Computed values

* uncovered (0001) face of cobalt, surface Co atom (bonded to 9 Co, and to F of the adsorbate; 0.1 Å above the adsorbate-free surface's top heavy atom; one of 6 alike) beside intact adsorbed WF6, surface coverage 1.19 nm⁻²: r2SCAN on r2SCAN+rVV10 geometries (remark: partly dissociated, with a bond stretched by over 18%) ground-state partial charge on Co from Bader analysis 0.14 e, Q$_{Bader}$ of Co (final state, incl. core-hole charge) 0.02 e, ground-state spin moment on the cobalt atom 1.84 μ_B, local spin magnetic moment on Co in the core-hole state 0.53 μ_B